Computed values

Hf2S (P63/mmc), (10-10) surface plane, 11.7 Å thick layer / PBE / surface energy per unit area: 2.0 J/m^2
Ag3Pd (Pm-3m), (111) surface plane, 9.4 Å thick layer / RPBE (remark: doubtful: it includes the strain energy of another functional's geometry) / surface energy per unit area: 0.8 J/m^2
LaSO (Cmce), (110) surface plane, 10.7 Å thick layer / SevenNet-l3i5 (machine-learned potential) / surface energy per unit area: 0.8 J/m^2
sudburyite (PdSb), (10-10) surface plane, 3.5 Å thick layer / LDA / surface energy per unit area: 0.9 J/m^2
In2GaP3 (P3m1), (11-20) surface plane, 10.1 Å thick layer / MACE-MPA-0+D3(BJ) (machine-learned potential) / surface energy per unit area: 0.8 J/m^2
InSn (C2/m), (010) surface plane, 5.7 Å thick layer / PBE / surface energy per unit area: 0.3 J/m^2
M'-YTaO4, (010) surface plane, 16.3 Å thick layer / PW91 / surface energy per unit area: 0.7 J/m^2
AlCu (R-3m), (11-20) surface plane, 7.0 Å thick layer / LDA (remark: doubtful: it includes the strain energy of another functional's geometry) / surface energy per unit area: 1.5 J/m^2
FeTaO4 (P21/c), (001) surface plane, 10.2 Å thick layer / PBEsol (remark: not the ground state) / surface energy per unit area: 1.2 J/m^2
VCoSi (F-43m), (110) surface plane, 11.4 Å thick layer / PBEsol / surface energy per unit area: 3.0 J/m^2
cotunnite-type CaH2, (010) surface plane, 8.9 Å thick layer / WC (remark: doubtful: it includes the strain energy of another functional's geometry) / surface energy per unit area: 0.7 J/m^2
InS (Pnnm), (010) surface plane, 5.3 Å thick layer / PBEsol+D3 (remark: doubtful: it includes the strain energy of another functional's geometry) / surface energy per unit area: 0.9 J/m^2
VNbO4 (P-421m), (100) surface, 4.7 Å film / RPBE (remark: doubtful: it includes the strain energy of another functional's geometry) / surface energy per unit area: 0.7 J/m^2
NiCu2 (C2/m), (100) surface plane, 15.2 Å thick layer / PBE / surface energy per unit area: 1.9 J/m^2
rocksalt MnO, (110) surface plane, 6.3 Å thick layer / PET-OMat-S (machine-learned potential) (remark: not the ground state) / surface energy per unit area: 1.3 J/m^2
TiRuO4 (P-421m), (100) surface plane, 9.3 Å thick layer / PBEsol / surface energy per unit area: 1.3 J/m^2